First-principles data

Within r2SCAN with HSE06 band edges, a germanium substitutional on phosphorus in LaSiP3 in P21/c (Wyckoff position 4e at (0.16, 0.06, 0.46)) is found to have a (+1/0) thermodynamic transition level above the valence band edge of 0.25 eV, a (+1/0) thermodynamic transition level below the conduction band edge of 1.02 eV, a (0/-1) thermodynamic transition level above the valence band edge of 0.45 eV and a (0/-1) thermodynamic transition level below the conduction band edge of 0.83 eV.
An oxygen-site vacancy in K2Zr(BO3)2 in R-3m was studied in r2SCAN with HSE06 band edges, where its ZPL position for hole capture by a center of charge +1 equals 2.76 eV, its lattice reorganization energy λ (h⁺ capture, initial q = +1) equals 2.13 eV, its average phonon energy for hole capture in charge state +1 equals 82 meV, its lower-bound Huang-Rhys factor for capture of a hole by the defect with charge +1 equals 25.9 and its classical hole capture barrier from the configuration coordinate diagram (initial charge +1) equals 0.05 eV.
Within HSE06, an arsenic–boron divacancy in cubic BAs (remark: v_As–v_B(-1) can rearrange into a lower defect; v_As–v_B can rearrange into a lower defect) is found to have a (0/-1) thermodynamic transition level above the valence band edge of 0.72 eV and a (0/-1) thermodynamic transition level below the conduction band edge of 1.10 eV.
A niobium substitutional on hafnium in BaHf2O5 in C2/m (on the 4i (0.46, 0, 0.29) site) was studied in HSE06 (remark: further charges may be stable), where its (+1/0) thermodynamic transition level above the valence band edge equals 3.64 eV, its (+1/0) thermodynamic transition level below the conduction band edge equals 1.47 eV, its (0/-1) thermodynamic transition level above the valence band edge equals 4.51 eV and its (0/-1) thermodynamic transition level below the conduction band edge equals 0.60 eV.
Within r²SCAN, the (010) surface of Ag2CdZn3Ga2S8 in P1 (ending in S over Ag, from the bulk band edges) is found to have an EA of 4.26 eV.
Within r²SCAN, Ti2OF5 in I4/mmm is found to have a heat of formation of -3.61 eV per atom.
PdPt3Cu2 (10-10) in P-3m1 (top layer Pt (out of PtCu), then Cu (out of PtCu) and PdPt) was studied in r²SCAN, where its local magnetic moment of the topmost Pd atoms equals 0.08 Bohr magnetons.
Within r²SCAN, the (010) surface of BaCaAg in P21/c (ending in Ag over Ba) is found to have a surface energy σ of 0.47 J/m².